First-principles data

gaseous W(NtBu)2, name: bis(tert-butylimido)tungsten; ωB97X-D3(BJ); energy of zero-point vibrations 6.944 eV
product complex of the gas-phase ligand exchange Rh(C2H4)2(acac) + BH3 → RhH(C2H4)2 + BH2OC(CH3)(CHC(CH3)(O)), singlet; acac: acetylacetonate; ωB97M-V//ωB97X-D3(BJ) (remark: not checked against measurements); ΔH(298 K) relative to separated reactants -119.1 kJ/mol
SiC (P6_3mc), Al interstitial at the Si-core 90° basal Shockley partial dislocation, 4H polytype, Burgers vector 1/3⟨1-100⟩, line along ⟨11-20⟩, glide plane (0001), core structure: glide set, with the double-period reconstruction, one defect per 12.3 Å of line; r²SCAN (remark: not checked against measurements); +3/+1 charge-state transition energy at the dislocation core, referenced to the bulk valence band edge 0.77 eV; +1/0 charge-state transition energy at the dislocation core, referenced to the bulk valence band edge 1.71 eV; 0/-1 charge-state transition energy at the dislocation core, referenced to the bulk valence band edge 1.96 eV; (+3/+1) transition level above the bulk valence band maximum for the defect in bulk material 1.76 eV
the gas-phase reaction Cu(dmap)2 → Cu(CH3N(CH3)CH2CHO)(dmap) + CH3, dmap: 1-dimethylamino-2-propoxide; r2SCAN-D4//PBE0-D3(BJ) (remark: not checked against measurements; a species has a lower, rearranged form); ΔH_rxn at 298 K 284.4 kJ/mol
amorphous mixed oxide of indium, gallium and zinc in the atomic proportions 1:3:2, In atom (bonded to 6 O at 2.09 to 2.41 Å), defect-free, melt-quenched sample 3; HSE06 on r2SCAN geometries (remark: such values missed their lab check, which had only other elements; a learned potential made the glass; the sign means little, as η is near 1); indium-115 quadrupolar coupling C_Q 88 MHz
gas-phase abstraction pathway from SiBr4 + SiH3 to SiBr3 + SiH3Br; PW6B95-D3(BJ)//ωB97X-D3(BJ) (remark: the same calculation in ωB97M-V missed its lab check on activation energies); Δ‡H at 298 K (doublet PES, referenced to separated reactants) 18.1 kJ/mol
clean Si(100)-p(2×2) with buckled dimers, O atom (bonded to C, and to Si of the surface; O-C 1.20 Å, O-surface Si 1.95 Å) of intact adsorbed W(CO)6, surface coverage 0.85 nm⁻²; HSE06 ΔSCF on r2SCAN+rVV10 geometries (remark: its lab check passed, but had no case like this; at best metastable, as a reacted form is lower; less sure, as electrons probably drifted into a level that the hole pulls down); O 1s XPS binding energy referred to the vacuum level of the surface before adsorption and calibrated to a single measured peak 538.63 eV
cubic Y2O3, Pb replacing Y, site 8a, first shell 6 × O at 2.28 Å on average, μ_i = μ_i(elemental); rev-vdW-DF2 with HSE06 band edges (remark: not checked against measurements); defect formation energy E^f for a mid-gap Fermi level 6.89 eV; stable charge state q at midgap E_F -1 e
AlH3(N(CH3)3) on the (111) surface of iridium; detailed balance with unit sticking on RPBE//rev-vdW-DF2 (remark: the same calculation in rev-vdW-DF2 missed its lab check on binding energies); log10 of the rate constant for desorption in s⁻¹ at 200 °C -17.1; log10 of the rate constant for desorption in s⁻¹ at 300 °C -11.2; log10 of the rate constant for desorption in s⁻¹ at 400 °C -7.0
Ta vacancy in a stack of amorphous HfO2 between TaN(001) electrodes, topmost electrode plane facing the oxide at interface 1, 5 N + 1 O ligands, N_s = 8.0×10¹³ cm⁻²; r²SCAN (remark: one site in one model; not checked against measurements); formation energy at the electrode's Fermi level (against bcc Ta) 0.32 eV
hydroxylated α-cristobalite SiO2(101) (single silanols, 4.9 OH/nm²), F atom (bonded to Al; accepting an H bond from O; one of 2 alike) of intact adsorbed AlF3, surface coverage 0.61 nm⁻²; HSE06 ΔSCF on r2SCAN+rVV10 geometries (remark: its lab check passed, but had no case like this); F 1s XPS binding energy referred to the vacuum level of the surface before adsorption and calibrated to a single measured peak 691.46 eV
organosilicate glass (SiCOH) in porous form (methyl:Si = 2:3, cell formula Si27C18O45H54), reaction Si-CH3 + H2O → Si-OH + CH4 of one molecule with one Si-CH3 bond, for one 1.84 Å Si–C bond selected for low product energy, attacked Si coordinated by 3 O and 1 C, leaving C by 3 H and 1 Si, at 110°, 111° and 111° to the breaking bond; PBE0-D3(BJ) on r2SCAN+rVV10 geometries (remark: the glass is a bond-switching model); computed HOMO–LUMO gap at Γ of the initial molecule-free cell 7.82 eV; computed cell bandgap at the Γ point with the molecule adjacent, prior to reaction 7.80 eV; computed Γ-point band gap of the cell at the transition state 7.06 eV; computed Γ-point band gap of the product supercell 7.85 eV
α-Al2O3 (R-3c), H interstitial, total magnetic moment 1 μB for q = 0 and 0 μB for q = -1; HISS (remark: one charge is never the lowest (negative U); such values missed their lab check); luminescence band width at 0 K for capture of an electron by the defect with charge 0 0.89 eV; luminescence band width at 0 K for capture of a hole by the defect with charge -1 0.94 eV
tetragonal (P42/nmc) phase of ZrO2 doped with Gd on 6.25% of cation sites, with 1.56% of the O sites vacant for charge compensation, film constrained in plane to the (001) net of the polar phase, biaxially strained by +2%, own lowest-energy orientation, alloy modeled by one Zr30Gd2O63 SQS; HSE06 on r2SCAN+rVV10 geometries (remark: not checked against measurements; the tetragonal cell is distorted, and is tetragonal only on average; 4f levels left out); shift of the highest occupied level from its position in the polar Pca2_1 film, using anion alignment -0.06 eV; CBO with respect to the polar Pca21 film, aligned at the anions 0.56 eV
pristine Mo(110) compared to a-SiO2 with a surface OH density of 4.1 per nm², initial uptake of tricarbonyl(cycloheptatriene)molybdenum after the inhibitor ethanol (100 Pa; a layer with a one-molecule gap in each cell wherever it stays), precursor partial pressure 10 Pa; transition-state theory on r2SCAN+rVV10 (no better than guessing on published processes) (remark: this method missed its lab check on sticking probabilities; first steps on ideal surfaces, not a film's selectivity; one patch of a glass that a learned potential made; the slab has a lower form; this approach missed its lab check on selectivity; uptake on Mo(110) is rough; uptake on SiO2 may be too low); log10(R_Mo(110)/R_SiO2) for uptake at 150 °C -7.3
Ni2In3 (P-3m1), (0001) surface orientation, [11-20] transport direction, no grain boundaries, purely diffuse surface scattering; r2SCAN + a Boltzmann size-effect model (remark: not checked against measurements; its bulk resistivity comes from a calculation that missed its lab check); thin-film resistivity at 295 K and 5 nm thickness 17.2 μΩ cm; thin-film resistivity at 295 K and 10 nm thickness 11.9 μΩ cm; thin-film resistivity at 295 K and 20 nm thickness 9.02 μΩ cm
amorphous MoO3 with 4.1 OH per nm² (a model of molybdenum's native oxide), (cyclopentadienyl)trimethoxohafnium adsorbed, 1.46 nm² cell, gas at 10 Pa; transition-state theory on optB88-vdW//r2SCAN+rVV10 (remark: not checked against measurements; includes a rearrangement of the surface; one patch of a glass that a learned potential made); lg θ_eq for molecular adsorption at 250 °C, with no reactions considered -0.1
amorphous mixed oxide of indium, gallium and zinc in the atomic proportions 4:2:3, Zn atom (bonded to 5 O; 3.16 Å from the defect) at an O vacancy (charge +2; the missing O was bonded to 2 In, 1 Ga and 1 Zn; nearest metals Ga at 2.0 Å, In at 2.1 Å, In at 2.5 Å, Zn at 2.6 Å and Zn at 3.2 Å); r²SCAN (remark: not checked against measurements; a learned potential made the glass; without the cell's charged background, about 0.2 eV higher per unit of positive charge; with the core hole its sign may differ); Zn 1s XPS binding energy shift (initial-state approximation) referenced to the mean of all Zn sites in the defect-free film -0.13 eV; initial-state chemical shift of the Zn 1s XPS binding energy from the same atom's defect-free value 0.00 eV
Ta(CH3)3Cl adsorbed on Si-terminated TaSi2(10-12); rev-vdW-DF2 (remark: some starts fell apart, so it may be short-lived); shortest Ta-Si distance (adsorbate Ta, surface Si) 2.72 Å; shortest Ta(adsorbate)–Ta(surface) bond length 3.14 Å; shortest C-Ta distance (adsorbate C, surface Ta) 2.51 Å; shortest H-Ta distance (adsorbate H, surface Ta) 2.08 Å; shortest Cl-Si distance (adsorbate Cl, surface Si) 2.19 Å; longest Ta-C bond length in the adsorbate 2.28 Å
gas-phase dissociative ionization e⁻ + TiF4(PMe3) → TiF3(PMe3)⁺ + F + 2 e⁻; PBE0-D3(BJ)//ωB97X-D3(BJ) (remark: not checked against measurements); 0 K thermochemical threshold energy 11.68 eV
Ru (0001), bare, dicarbonyl(cyclopentadienyl)cobalt adsorbed on a full inhibitor layer of bis(dimethylamino)dimethylsilane (bound by SiMe2(NMe2)2 → SiC6H17N2* + ½ H2; 1.9 per nm²), supercell area of 1.57 nm²; transition-state theory on r2SCAN+rVV10 (remark: not checked against measurements; it binds more strongly between the inhibitors; with estimated vibrations); log10 of the first-order rate constant for molecular desorption in s⁻¹ at 150 °C 12.1
NaAuIn2 (Cmcm), r2SCAN structure, axes a < c < b; r2SCAN + SOC; (ρ₀λ)_a, constant mean free path 16.2 ×10⁻¹⁶ Ω m²; b-axis ρ₀λ figure of merit in the constant-mean-free-path approximation 29.8 ×10⁻¹⁶ Ω m²; c-axis ρ₀λ figure of merit in the constant-mean-free-path approximation 17.1 ×10⁻¹⁶ Ω m²; ρλ (constant λ, from direction-averaged σ) 19.5 ×10⁻¹⁶ Ω m²
isolated Xe⁰–Hf⁰ atom pair, collision: head-on, energy: CM frame, electronic state: lowest found; scalar-relativistic Hartree-Fock (remark: not checked against measurements; lacks spin-orbit coupling, which matters here); minimum internuclear distance at a collision energy of 1 eV 2.899 Å; minimum internuclear distance at a collision energy of 3 eV 2.417 Å; minimum internuclear distance at a collision energy of 10 eV 2.005 Å; minimum internuclear distance at a collision energy of 30 eV 1.660 Å; minimum internuclear distance at a collision energy of 100 eV 1.304 Å
amorphous HfO2 with 6.7 OH per 100 Å² of surface, trimethylamine adsorbed, 1.19 nm² surface unit cell, gas-phase pressure of 10 Pa; transition-state theory on optB88-vdW//r2SCAN+rVV10 (remark: not checked against measurements; one patch of a glass that a learned potential made); lg θ_eq for molecular adsorption at 250 °C, with no reactions considered -2.6